Computed values

We ran r2SCAN on cubic CuSeS (space group P2_13, #198) and found that its density is 5.47 g/cm3, its E_compound − E_competing phases is 53 meV/atom, its crystal binding energy relative to isolated atoms is 3.26 eV per atom and its DOS(EF) is 0.53 per eV per atom.
When tetragonal Co4FeMn2W (space group P4/mmm, #123) is calculated with r2SCAN, the density is 9.96 g/cm3, the crystal binding energy relative to isolated atoms is 4.87 eV per atom and the DOS(EF) is 0.45 per eV per atom.
Measurements on FePO4 (P3121) find a density of 3.05 g/cm³ (α, trigonal, 298 K, average of several determinations, X-ray crystal structure). We ran PBE on α-iron phosphate and found that its density is 2.77 g/cm3 and its crystal binding energy relative to isolated atoms is 5.31 eV per atom.
When Fe3Co4Be (space group Im-3m) is calculated with PBE, the density is 7.86 g/cm3, the E_compound − E_competing phases is 28 meV/atom, the crystal binding energy relative to isolated atoms is 4.91 eV per atom and the DOS(EF) is 0.33 per eV per atom.
When trigonal Ni3Ba6N (space group P-3m1, #164) is calculated with r2SCAN, the density is 4.57 g/cm3 and the crystal binding energy relative to isolated atoms is 3.24 eV per atom.
When monoclinic NiRb3F6 (space group C2/m, #12) is calculated with r2SCAN+U, the density is 4.17 g/cm3 and the E_compound − E_competing phases is -2 meV/atom.
Measurements on MnBi (P63/mmc) find a density of 8.8 g/cm³ (hexagonal). When low-temperature phase MnBi (space group P63/mmc) is calculated with r2SCAN, the density is 9.01 g/cm3, the crystal binding energy relative to isolated atoms is 2.80 eV per atom and the DOS(EF) is 0.375 per eV per atom.
We ran r2SCAN on BaPd2GeP (space group P4/nmm) and found that its density is 6.96 g/cm3, its crystal binding energy relative to isolated atoms is 4.25 eV per atom and its DOS(EF) is 0.648 per eV per atom.
Measurements on FeSO4 (Cmcm) find a density of 3.65 g/cm³ (α, CrVO4 type, powder, X-ray density). We ran PBE on alpha-ferrous sulfate and found that its density is 3.47 g/cm3 and its crystal binding energy relative to isolated atoms is 4.61 eV per atom.
When tetragonal AgRbF3 (space group I4/mcm, #140) is calculated with r2SCAN, the density is 5.03 g/cm3, the E_compound − E_competing phases is -42 meV/atom, the crystal binding energy relative to isolated atoms is 3.32 eV per atom and the DOS(EF) is 0.22 per eV per atom.
We ran r2SCAN on UCo3 (space group Pm-3m) and found that its density is 13.17 g/cm3, its E_compound − E_competing phases is -6 meV/atom, its crystal binding energy relative to isolated atoms is 4.99 eV per atom and its DOS(EF) is 0.47 per eV per atom.
When Ti2O3 (R-3c) is measured, the density is 4.486 g/cm³ (298 K) and the cohesive energy is 6.7 eV per atom (heat of atomization of crystalline solid). We ran r2SCAN on orthorhombic titanium(III) oxide (space group Immm, #71) and found that its density is 4.54 g/cm3, its E_compound − E_competing phases is -18 meV/atom, its crystal binding energy relative to isolated atoms is 6.74 eV per atom and its DOS(EF) is 0.49 per eV per atom.
When monoclinic Be2AcF7 (space group Cm, #8) is calculated with r2SCAN+rVV10, the density is 5.44 g/cm3, the E_compound − E_competing phases is 52 meV/atom and the crystal binding energy relative to isolated atoms is 5.70 eV per atom.
When monoclinic Li4BO2I3 (space group P2_1, #4) is calculated with PBE, the density is 2.78 g/cm3, the E_compound − E_competing phases is 56 meV/atom and the crystal binding energy relative to isolated atoms is 3.93 eV per atom.
We ran r2SCAN on hexagonal AuLu2 (space group P-62m, #189) (spin polarisation off) and found that its density is 12.40 g/cm3, its crystal binding energy relative to isolated atoms is 4.67 eV per atom and its DOS(EF) is 0.55 per eV per atom.
When CdTe (F-43m) is measured, the density is 6 g/cm³ (300 K). When CdTe (zincblende, F-43m) is measured, the cohesive energy is 2.08 eV per atom. We ran r2SCAN+rVV10 on tetragonal cadmium telluride (space group P4_2/mnm, #136) and found that its density is 5.47 g/cm3 and its crystal binding energy relative to isolated atoms is 2.38 eV per atom.
We ran r2SCAN+rVV10 on tetragonal cesium arsenide (space group I4/m, #87) and found that its density is 3.44 g/cm3, its E_compound − E_competing phases is 60 meV/atom, its crystal binding energy relative to isolated atoms is 1.75 eV per atom and its DOS(EF) is 0.59 per eV per atom.
When CsBaCl3 (space group Pnma) is calculated with r2SCAN+rVV10, the density is 3.56 g/cm3 and the crystal binding energy relative to isolated atoms is 4.11 eV per atom.
When BiMnO(PO4) (space group P21/c) is calculated with r2SCAN+U, the density is 5.77 g/cm3 and the E_compound − E_competing phases is -11 meV/atom.
We ran r2SCAN+rVV10 on EuGa2O4 (space group C2221) and found that its density is 5.81 g/cm3, its E_compound − E_competing phases is 78 meV/atom, its crystal binding energy relative to isolated atoms is 5.23 eV per atom and its DOS(EF) is 0.35 per eV per atom.
As measured, BaMnO4 (Pnma) has a density of 4.85 g/cm³. We ran PBE on tetragonal barium manganate (space group I4_1/amd, #141) and found that its density is 3.94 g/cm3, its crystal binding energy relative to isolated atoms is 5.12 eV per atom and its DOS(EF) is 0.80 per eV per atom.
We ran PBE on cubic SnB6 (space group Pm-3m, #221) (spin polarisation off) and found that its density is 4.11 g/cm3 and its crystal binding energy relative to isolated atoms is 5.64 eV per atom.
We ran r2SCAN+U on Cs2CaCoO4 (space group Pmn21) and found that its density is 4.53 g/cm3 and its E_compound − E_competing phases is 79 meV/atom.
When tetragonal TiMg2H6 (space group I4/mmm, #139) is calculated with r2SCAN, the density is 2.05 g/cm3, the crystal binding energy relative to isolated atoms is 2.46 eV per atom and the DOS(EF) is 0.348 per eV per atom.